Computed values

Q: What does r2SCAN+rVV10 give for AmGaBa2Se5 (P-1, no. 2)?
A: The plasma energy is 0.41 eV, the Fermi-surface rms average of v_F is 1.00 ×10⁵ m/s, the λ × ρ_0 is 342 ×10⁻¹⁶ Ω m², the minimum plasma frequency is 0.29 eV, the largest intraband plasma frequency is 0.49 eV and the ρ_0λ along the best axis is 244 ×10⁻¹⁶ Ω m².

Q: What does r2SCAN+U give for Co4Cu3AgO12 (Im-3, no. 204)?
A: The reflectance at a wavelength of 450 nm is 40 %, the reflectance at a wavelength of 550 nm is 36 %, the reflectance at a wavelength of 633 nm is 31 % and the reflectance at a wavelength of 650 nm is 31 %.